Calculated properties

crystal, space group, case, theory, remark, result
Al5Y3O12 garnet, -, Mg interstitial (Mg_i), DD-RSH-CAM, a lower state may be missing; a less sure level; this method missed its lab check on levels, zero phonon line (hole capture at charge +1) 6.88 eV; relaxation energy (hole capture at charge +1) 1.04 eV; mean phonon energy (hole capture at charge +1) 63 meV; lower bound on the Huang Rhys factor (hole capture at charge +1) 16.6; classical barrier to nonradiative capture (hole capture at charge +1) 8.21 eV; emission peak if radiative (hole capture at charge +1) 5.84 eV
H3PO4-induced splitting of the Si–N bond in a water-solvated silicon nitride cluster (Si(NH2)(OH)2-NHSiH3), -, "3 extra explicit H2O, [etchant] = 1 M, associative pathway", ωB97M-V/C-PCM//B3LYP-D4, this method missed its lab check, "Gibbs energy of the reactant complex relative to the separated reactants (25 °C) -12.7 kJ/mol; Gibbs energy of the first transition state relative to the separated reactants (Si-O forms, 25 °C) 8.3 kJ/mol; Gibbs energy of the first intermediate relative to the separated reactants (adduct, 25 °C) -37.0 kJ/mol; Gibbs energy of the second transition state relative to the separated reactants (H transfer, 25 °C) 2.6 kJ/mol; Gibbs energy of the second intermediate relative to the separated reactants (adduct, 25 °C) -27.2 kJ/mol; Gibbs energy of the third transition state relative to the separated reactants (Si-N breaks, 25 °C) -12.0 kJ/mol"
SiMe3Cl adsorbed on α-cristobalite SiO2(101) with 4.9 F per nm², -, molecularly adsorbed at 0.61 per nm², ωB97M-V//r2SCAN+rVV10, not checked against measurements, adsorption energy (negative if bound) -0.47 eV
Rh, "Fm-3m, no. 225", Mn replacing Rh at the peak of the γ-surface path for a 1/6[11-2] displacement on (111), RPBE on r2SCAN geometries, not checked against measurements, "segregation energy (on the site nearest the fault plane, negative if bound) -0.040 eV"
"w-GaN with 41.7% Sc on the cation sublattice, ordered as complete columns parallel to c", -, "stress: 0, cell: Ga28Sc20N48, polarization switching: homogeneous, path: via layered hexagonal", LDA, -, spontaneous polarization (half the charge switched along c) 112.0 μC/cm²
h-BN, P63/mmc, Mn on B's site, r2SCAN+rVV10, -, "distance from the Mn atom to its nearest neighbour, N (charge +1) 1.77 Å; displacement of the Mn atom from the lattice site (charge +1) 0.99 Å; distance from the Mn atom to its nearest neighbour, N (charge 0) 1.81 Å; displacement of the Mn atom from the lattice site (charge 0) 1.10 Å; distance from the Mn atom to its nearest neighbour, N (charge -1) 1.92 Å; displacement of the Mn atom from the lattice site (charge -1) 1.20 Å"
non-crystalline In–Ga–Zn oxide with [In]:[Ga]:[Zn] = 2:1:1, -, "In atom (with a share of the trapped electrons; neighbours O at 2.11, 2.18, 2.18 and 2.30 Å; nearest metal In at 2.89 Å; 2.71 Å from the defect) at interstitial H (charge -1; as a hydroxyl; nearest metals Ga at 2.4 Å, Ga at 2.7 Å, In at 2.7 Å, Ga at 2.8 Å and Ga at 3.1 Å)", r2SCAN ΔSCF, "not checked against measurements; a learned potential made the glass; the structure isn't a minimum in HSE06; it may ionize in a larger cell; metals trap two of the electrons, and in HSE06 such forms are almost never as stable as charge +1; without the cell's charged background, about 0.2 eV higher per unit of positive charge", core-level In 3d binding-energy shift (relative to its element's mean in the defect-free film) -0.34 eV
[Ru(H2O)6]³⁺(aq) + NO2⁻(aq) ⇌ [Ru(NO2)(H2O)5]²⁺(aq) + H2O, -, "ligand, in any protonation state: nitrite", PBE0-D3(BJ)/SMD//B3LYP-D4 with no outer waters, the same calculation in ωB97M-V/SMD missed its lab check; the method's mean absolute error on like measurements is 8.8 log units, log10 of the binding constant at 25 °C 18.1
the gas-phase reaction GeH3(NHtBu) → GeH3 + NHtBu, -, -, a collision-limit estimate on CCSD(T)//PBE0-D3(BJ), not checked against measurements, log10 of an upper bound on the high-pressure rate constant in s⁻¹ (200 °C) -17.2; log10 of an upper bound on the high-pressure rate constant in s⁻¹ (300 °C) -11.0; log10 of an upper bound on the high-pressure rate constant in s⁻¹ (400 °C) -6.5
2H-WSe2, "P63/mmc, no. 194", B incorporated on the Se sublattice (BSe), r2SCAN+rVV10 with HSE06 band edges, such peaks were too low in GaN, emission peak if radiative (electron capture at charge 0) 1.10 eV
TiB2, "P6/mmm, no. 191", Ag interstitial (Ag_i), PBEsol on r2SCAN geometries, not checked against measurements; may not be converged with the cell's size; it pushes an atom of B off its site, solution energy (against bulk Ag) 11.63 eV
Al(111) (clean surface), -, "Mo atom (in Cl4Mo; bonded to 4 Cl, and to 4 Al of the surface) of the adsorbed product of the step MoCl5 → MoCl4* + Cl*, coverage 0.91 × 10¹⁴ cm⁻²", r2SCAN ΔSCF on r2SCAN+rVV10 geometries, not checked against measurements; the product may have lower forms; about the mean of a spin-split line; less sure for a transition metal in a compound, "core-level Mo 3d5/2 binding-energy shift (relative to Mo bonded to 6 C in gaseous hexacarbonylmolybdenum, after adding the adsorbate-free surface's work function) -2.91 eV; initial-state part of the Mo 3d5/2 shift (relative to Mo bonded to 6 C in gaseous hexacarbonylmolybdenum, after adding the adsorbate-free surface's work function) 0.09 eV; final-state (screening) part of the Mo 3d5/2 shift (relative to Mo bonded to 6 C in gaseous hexacarbonylmolybdenum, after adding the adsorbate-free surface's work function) -3.00 eV"
monoclinic ZrO2, -, "H-Mg pair (H_i–Mg_Zr), charge -1, C1 symmetry, local vibrational mode: the 2nd highest of 2, a bend or wag of H across its bond to O", HSE06 at r2SCAN's lattice, -, harmonic wavenumber 1115 cm-1
amorphous InGaZnO4 (cooled at 270 K/ps), -, "O atom (bonded to 1 In, 1 Ga and 1 Zn at 1.92 to 2.08 Å), defect-free, quenched sample 2", LAK on r2SCAN geometries, such values missed their lab check; a learned potential made the glass, quadrupole coupling C_Q of ¹⁷O -4.29 MHz
single gas-phase pair of neutral Be and Si atoms, -, "lowest electronic state found, relative to the separated-atom limit", scalar-relativistic LDA, not checked against measurements, interaction energy (1.2 Å apart) 10.18 eV; interaction energy (1.3 Å apart) 6.561 eV; interaction energy (1.4 Å apart) 3.877 eV; interaction energy (1.5 Å apart) 1.687 eV; interaction energy (1.6 Å apart) 0.117 eV; interaction energy (1.8 Å apart) -1.573 eV
the reaction cyclo[C(CH2CH3)(SiCl)CHCHCHCH]* → cyclo[C(CH2CH3)(Si)CHCHCHCH]* + Cl* on Ni/Si-terminated NiSi(010) (axes b < a < c), -, -, harmonic transition-state theory on optB88-vdW//rev-vdW-DF2, the same calculation in rev-vdW-DF2 missed its lab check on barriers, "log10 of the forward rate constant in s⁻¹ (200 °C) 9.4; log10 of the forward rate constant in s⁻¹ (300 °C) 10.0; log10 of the forward rate constant in s⁻¹ (400 °C) 10.4; log10 of the backward rate constant in s⁻¹ (300 °C, per site at unit coverages) 9.9"
SiH3CH3 adsorbed on Co/Si-terminated CoSi(100), -, -, RPBE//rev-vdW-DF2, the same calculation in rev-vdW-DF2 missed its lab check, "adsorption energy (negative if bound) -0.52 eV; formation energy (against CH4(g), SiH4(g) and H2(g)) -0.20 eV"
cation-deficient wurtzite AlN with 4.17% of cation sites vacant to compensate Si on 12.5% of cation sites, -, "zero stress, one Al40Si6N48 special quasirandom structure (SQS)", PBEsol, the same calculation in r2SCAN+rVV10 missed its lab check, optical permittivity perpendicular to c 4.55; optical permittivity along c 4.78
hydroxylated (-111) face of monoclinic-phase HfO2 bearing 2.3 terminal and 2.3 bridging OH groups per square nanometer, -, "C atom (bonded to H and 2 C; one of 5 alike) of intact adsorbed SiPh(OMe)3, coverage 0.76 × 10¹⁴ cm⁻²", PBEsol ΔSCF on r2SCAN+rVV10 geometries, "its lab check passed, but had no case like this", "core-level C 1s binding energy (from the vacuum level of the adsorbate-free surface, calibrated to one measured line) 289.43 eV"
"(0001) surface of fluorinated α-Al2O3, 15.3 F atoms/nm²", -, "reaction Al(C2H5)* + F* + Zn(C2H5)2(g) → Al(C2H5)2* + ZnF(C2H5)(g) at a top Al atom (originally bonded to 3 O and 3 F), 1.37 nm² supercell", RPBE//r2SCAN+rVV10, not checked against measurements, reaction energy of the ligand's uptake 2.64 eV
Al(CH3)2Cl + SiH2Cl2 → AlH(CH3)Cl + SiHCl2CH3 (gas-phase ligand exchange), -, -, ωB97M-V//ωB97X-D3(BJ), not checked against measurements, reaction enthalpy at 298 K -11.4 kJ/mol; Gibbs energy of reaction at 100 °C and 1 bar -11.9 kJ/mol; Gibbs energy of reaction at 200 °C and 1 bar -12.5 kJ/mol; Gibbs energy of reaction at 300 °C and 1 bar -13.2 kJ/mol; Gibbs energy of reaction at 400 °C and 1 bar -14.0 kJ/mol
rutile SnO2, -, "Li incorporated on the Sn sublattice (LiSn), in the q = -3 charge state", HSE06, -, on-site force constant of Li (softest direction) 2.0 eV/Å²; on-site force constant of Li (intermediate direction) 2.5 eV/Å²; on-site force constant of Li (stiffest direction) 3.8 eV/Å²
P42/nmc tetragonal Hf0.5Zr0.5O2 containing 12.5% scandium and 12.5% tantalum on the metal sites, -, "zero stress, one Hf12Zr12Sc4Ta4O64 special quasirandom structure (SQS)", HSE06, "not checked against measurements; the tetragonal cell is distorted, and is tetragonal only on average", mean optical permittivity 4.55
Ta(cyclo[CCHCHCHCH]) adsorbed on N-terminated ε-TaN(10-11), -, -, rev-vdW-DF2, -, net Bader charge on the adsorbate 0.29 e; work function change on adsorption (one adsorbate per 1.12 nm²) -0.49 eV; highest harmonic wavenumber of the adsorbate 3139 cm-1